* Ti8PdZn3 (space group P4/mmm): r2SCAN meta-GGA formation energy -0.3 eV/atom
* Ni(NH3)4(SCN)2 (space group C2/m): r²SCAN+rVV10 formation energy -0.3 eV/atom
* Nb4BSe5 (space group C2/m): r2SCAN meta-GGA formation energy -1.0 eV/atom
* CsCr3S5 (space group C2/m): r2SCAN meta-GGA formation energy -1.2 eV/atom
* CsKCaCl4 (space group I4mm): r²SCAN+rVV10 formation energy -2.5 eV/atom
* PdPt2Zn3 (space group P4/mmm): r2SCAN meta-GGA formation energy -0.6 eV/atom
* Y3Fe8Ni (space group R-3m): r2SCAN meta-GGA formation energy 0.0 eV/atom
* Eu3Zn2Sb3O14 (space group R-3m): r2SCAN meta-GGA formation energy -2.2 eV/atom